## tetragonal Mn2As (P4/nmm, tetragonal)
DFT (PBE) results
maximum magnetic moment on an individual atom: 3.11 μB
magnetisation μ0M: 0.00 T
magnitude of the spin polarisation of the Fermi-level density of states: 0.0 %
energy by which FM order is favored over the best competing order: -77.2 meV per magnetic atom
experiment: ordered moment 3.5 μB (Cu2Sb (C38) type, for Mn, 298 K, B site, neutron diffraction)

## CoV4Te4 (cobalt vanadium telluride) (I4/m, tetragonal)
DFT (PBEsol) results
remark: the magnetic order is undecided
maximum magnetic moment on an individual atom: 0.43 μB
magnetisation μ0M: 0.04 T
magnitude of the spin polarisation of the Fermi-level density of states: 22 %
energy by which FM order is favored over the best competing order: 1 meV per magnetic atom